Computed values

Crystal; Symmetry; Method; Coulomb repulsion μ* for phonons of 25 meV
gamma-TiAl; P4/mmm; a calculation of the electrons' pair interaction (RPA screening on LDA's bands, with Morel-Anderson retardation); 0.13